| formula | space group | case | functional | remark | result |
|---|---|---|---|---|---|
| crystalline NiCl2 | R-3m | etch reaction NiCl2(s) + 2 H2O(g) → Ni(OH)2(g) + 2 HCl(g) | rev-vdW-DF2//r2SCAN+rVV10 | only r2SCAN+rVV10 has a lab check's verdict | overall reaction energy per removed atom 3.51 eV |
| Mo(110), with half a layer of O in threefold hollows (2×1) | - | band of the antisymmetric Mo-O stretch of O bonded to three Mo (the higher in wavenumber of 2 such; 8 modes per cell), cell area 1.1 nm² | r2SCAN+rVV10 | - | avg. bond length (stretching bonds) 2.048 angstrom; bond-projected interatomic force constant in Cartesian coordinates 8.7 eV/Å² |